Simulation summary

1. Ba2MgPd4Sb3 (P-4m2): HSE06 hybrid DFT mean density of states in a window of roughly ±0.4 eV centred on E_F 0.368 states/eV per atom
2. OSn2Zr6 (P4/mnc): HSE06 hybrid DFT mean density of states in a window of roughly ±0.4 eV centred on E_F 0.476 states/eV per atom
3. Hf5In3 (P63/mcm): r²SCAN+SOC mean density of states in a window of roughly ±0.4 eV centred on E_F 0.762 states/eV per atom
4. MoPd2 (I4/mmm), neutral Mo vacancy, 27-atom cell: optPBE-vdW mean density of states in a window of roughly ±0.4 eV centred on E_F 0.822 states/eV per atom
5. InS2Sc4 (P21/m), point defect I_{S}, 1 in every 8 substituted: HSE06 hybrid DFT mean density of states in a window of roughly ±0.4 eV centred on E_F 0.492 states/eV per atom
6. Au11BaZn (C2/m), point defect In_{Au} (next to 8 Au and 2 Zn), with 4.55% indium: r²SCAN+SOC mean density of states in a window of roughly ±0.4 eV centred on E_F 0.270 states/eV per atom
7. Ga2NiRh3 (P4/mmm), point defect Pb_{Ga}, 1 in every 8 substituted: rev-vdW-DF2 mean density of states in a window of roughly ±0.4 eV centred on E_F 0.830 states/eV per atom, spin polarization P close to the Fermi level -28.62 %, total spin magnetic moment of the cell 4.875 μB, maximum spin magnetic moment on a single atom 0.708 μB
8. AsHf2Mg2Sb (Cmcm): MS-PBEl mean density of states in a window of roughly ±0.4 eV centred on E_F 0.409 states/eV per atom, ΔH_mix relative to MgHfSb (I4/mmm) and MgHfAs (I4/mmm) 20.04 meV/atom
9. PPd8Zn2 (P4/mmm), point defect Hg_{Zn}, 1 in every 8 substituted: vdW-DF3-opt1 mean density of states in a window of roughly ±0.4 eV centred on E_F 0.693 states/eV per atom
10. CaMg2Cu2 (I4/mmm), Zn substituting for Cu, 1 in 10: r²SCAN+rVV10 mean density of states in a window of roughly ±0.4 eV centred on E_F 0.449 states/eV per atom
11. CaGaGeRh3 (P-6m2), point defect Cu_{Ga}, 1 in every 6 substituted: r²SCAN+rVV10 mean density of states in a window of roughly ±0.4 eV centred on E_F 0.483 states/eV per atom
12. BaGa4Zn3 (P4/mmm): HSE06 hybrid DFT (remark: doubtful) mean density of states in a window of roughly ±0.4 eV centred on E_F 0.316 states/eV per atom